First-principles data

Mn substituting for Si at the Σ5 (210)[001] symmetric tilt grain boundary in fluorite NiSi2, one solute atom per 1.30 nm² by r2SCAN (remark: not checked against measurements) -> segregation energy from a substitutional site in bulk NiSi2 (negative if bound) (most stable site) -0.01 eV